α-cristobalite SiO2(101) with 4.9 single silanols per nm², band of the rock of CH3 bonded to C (mixed with the skeletal bend at O bonded to two Al and C; skeletal bend at Al bonded to C and three O; the 5th highest in wavenumber of 5 such; 3 modes per cell) at the reacting site after the step O-SiMe3* + [AlMe2(OiPr)]2 → O-Al2Me3(OiPr)2* + SiMe4 (earlier: SiMe3(NMe2) binds at O-H and loses NMe2 as HNMe2), 1.6 nm² cell by PBEsol (remark: not checked against measurements; the product may have lower forms; less sure, as it couples to atoms that were held; rough, from few k-points) => infrared intensity (per cell, summed over both in-plane directions) 57 km/mol